Computed values

When AlGaS₃ [P2₁/m, monoclinic] is calculated with DFT-HSE06, the calculated band gap is 2.7 eV.